DFT results

At the hybrid DFT (HSE06) level, PbRb2S2 in Ibam shows a mass density of 3.988 g cm⁻³, a mean NN distance of 3.032 Å, a length of lattice vector a of 7.887 Å, a cell parameter along the b axis of 13.10 Å, a lattice parameter c of 7.127 Å and a mean S-site bond distance (CN = 2) of 2.858 Å.
According to DFT (PBEsol), CrV4Ti in F-43m has a bulk modulus K of 184 GPa.